Calculated properties

| formula | theory | remark | result |
|---|---|---|---|
| oxygen vacancy in amorphous indium–gallium–zinc oxide (In:Ga:Zn atomic ratio 3:2:1) | r2SCAN meta-GGA | a learned potential made the glass; probably too shallow; leaves out levels buried in the valence band; some of its traps are shallow in r2SCAN, and may ionise in a larger cell | std. dev. over sites of the occupied defect KS level, charge 0 0.31 eV |
| interstitial H in amorphous InGaZnO4 | HSE06 (relaxed in HSE06) | a learned potential made the glass; not checked against measurements; leaves out levels buried in the valence band; some of its traps are shallow in r2SCAN, and may ionise in a larger cell | standard deviation over sites of the filled Kohn-Sham defect level (charge -1, as a hydroxyl beside two trapped electrons) 0.41 eV |
| a-Ga-Zn-O (Ga:Zn = 5:1) containing an H_i defect | HISS | a learned potential made the glass; not checked against measurements; leaves out levels buried in the valence band; some of its traps are shallow in r2SCAN, and may ionise in a larger cell | standard deviation over sites of the filled Kohn-Sham defect level (charge -1, as a hydroxyl beside two trapped electrons) 0.56 eV |
| hydrogen-occupied oxygen vacancy (one H) in a-In-Ga-Zn-O, metal atomic ratio In:Ga:Zn = 4:1:1 | HISS | a learned potential made the glass; not checked against measurements; leaves out levels buried in the valence band; some of its traps are shallow in r2SCAN, and may ionise in a larger cell | std. dev. over sites of the occupied defect KS level, charge -1 0.43 eV |
| an O vacancy in amorphous In-Zn oxide (In:Zn = 5:1) | HSE06 hybrid DFT | a learned potential made the glass; probably too shallow; leaves out levels buried in the valence band; some of its traps are shallow in r2SCAN, and may ionise in a larger cell | std. dev. over sites of the occupied defect KS level, charge 0 0.36 eV |